First-principles data

HSE06 hybrid DFT run on diamond cubic Si (space group Fd-3m, no. 227), interstitial chlorine, charge state +1 (remark: from a small supercell, whose images affect the defect strongly; rough, as an atom is too loosely held to be harmonic) finished: harmonic chlorine–silicon stretch constant for the 2 closest silicon atoms = 9.1 eV/Å², Cl–Si bond-stretching force constant k (3rd–4th closest Si atoms) = 2.5 eV/Å²